formula & symmetry & case & method & volume per atom [Å^3/atom] \\
\hline
Fe2AsI & R3m & at 4.5 GPa & rev-vdW-DF2 & 18.4 \\
Cr8Ru & I4/mmm & - & PBEsol & 11.4 \\
CuC4N6 & P42/mnm & - & r²SCAN & 15.7 \\
Ru4NiAl5 & C2/m & -1.5% uniaxial strain along [010] & r²SCAN & 12.9 \\
C6H6IAs & P21/m & - & PET-MAD-S 1.6+D3(BJ) (machine-learned potential) & 14.0 \\
RuPt3Al4 & P4/mmm & - & MACE-MPA-0 (machine-learned potential) & 14.2 \\
Tl2BiO5 & C2/c & -1.5% uniaxial strain along [100] & MACE-MPA-0 (machine-learned potential) & 15.7 \\
Cs2LiRhF6 & P-3m1 & +1% uniaxial strain along [11-20] & PET-MAD-S 1.6 (machine-learned potential) & 17.3 \\
WRu3CoSi5 & P4mm & - & PBEsol & 12.3 \\
CHF3 & P63 & at 3 GPa & PET-OMat-S+D3(BJ) (machine-learned potential) & 10.2 \\
Hg2SnS2Te & I4/mmm & at 4.5 GPa & r²SCAN & 23.4 \\
Ga2Sn4BiAs & Aem2 & +1.2% biaxial strain in the (001) plane & PET-OMat-S (machine-learned potential) & 33.2 \\